Sn6InCuAu4 (P1, triclinic), neutral Sn-site vacancy (next to 3 Au and 1 Cu), 24-atom cell, from the pure elements
functional: DFT (PBEsol)
remark: doubtful
defect formation enthalpy ΔHf: 0.47 eV